Calculated properties

amorphous In-Ga-Zn oxide (In:Ga:Zn = 1:1:2), Ga atom (neighbours O at 1.87, 1.87 and 1.87 Å; nearest metal Ga at 2.90 Å; 1.61 Å from the defect) with the most spin in its sphere at an O vacancy (charge +1; the missing O was bonded to 2 Ga and 1 Zn; nearest metals Ga at 1.6 Å, Ga at 2.0 Å, Zn at 2.3 Å, Zn at 3.5 Å and Ga at 3.6 Å); HSE06 on r²SCAN geometries (remark: a learned potential made the glass; this form is never the stable one in HSE06); net s spin on the atom (in its PAW sphere): 0.097 electrons; net p spin on the atom (in its PAW sphere): 0.113 electrons; net d spin on the atom (in its PAW sphere): 0.007 electrons
loss of one O atom from adsorbed WOCl2 to the W(110) surface, leaving WCl2* and O*; RPBE//rev-vdW-DF2 (remark: this method puts whole depositions too far uphill); reaction energy (each species adsorbed separately): -0.72 eV